Simulation summary

AlCl3, sheet, +2% biaxial strain in its plane
functional: PBEsol
electron affinity: 2.50 eV

AlTaCSi (R3m)
functional: MACE-MPA-0 (machine-learned potential)
lowest optical phonon at the zone centre (negative if imaginary): 109.3 cm⁻¹

tetragonal Ga2AlP3 (I-4m2)
functional: HSE06@PBE
calculated band gap: 2.26 eV

WSSe, two-dimensional structure
functional: SevenNet-0 (machine-learned potential)
mean in-plane Young's modulus of the sheet: 65.19 N/m